Simulation summary

DFT (PBEsol) run on HfSiC₂ [P3m1, no. 156], 6 GPa (remark: doubtful) finished: lattice thermal conductivity κL along c at 300 K = 20.18 W/m-K